Computed values

Crystal & Space group & System & Theory & Remark & Average outward breathing displacement of the defect's nearest neighbours [Å] & max. displacement of host atoms [Å] \\
\hline
Ti6ZnSn & Pm-3 & neutral Sn vacancy, 32-atom cell & r2SCAN & - & -0.037 & 0.038 \\
W$_4$BaO$_{12}$ & Im-3m & neutral oxygen vacancy, 34-site supercell & r2SCAN & - & 0.057 & 0.071 \\
Ga3Al2P2As3 & Cm & neutral P vacancy (site 2 of 2), 30-atom cell & r2SCAN & - & -0.149 & 0.569 \\
Cu$_2$Co$_2$NbTa & Cm & neutral cobalt-on-niobium antisite (next to 3 Co, 9 Cu, 1 Nb and 3 Ta), 36-site supercell & r2SCAN & - & -0.054 & 0.329 \\
TiZn6 & R-3m & neutral Ti-on-Zn antisite (next to 3 Ti and 8 Zn), 28-atom cell & r2SCAN & - & 0.019 & 0.236 \\
SnTe2 & P-3m1 & neutral Te-on-Sn antisite, 27-atom cell & r²SCAN+D3(BJ) & doubtful: the cell, or its vacuum, may be too small for this result & 0.140 & 0.257 \\
ZnRhSc$_2$ & Fm-3m & neutral zinc-on-scandium antisite, 32-site supercell & r2SCAN & - & -0.051 & 0.131 \\
CsUTiTe5 & Pmma & neutral Cs vacancy, 32-atom cell & PBEsol & - & -0.020 & 0.058 \\